* L12 Pb3La (Pm-3m): RPBE (remark: doubtful: it includes the strain energy of another functional's geometry) formation enthalpy -0.42 eV atom⁻¹ [lab value: formation enthalpy = -0.5332 eV/atom (AuCu3 type, 298 K, DTA)]
* PbSn5S4Se2 (Amm2): DFT (PBE) formation enthalpy -0.44 eV atom⁻¹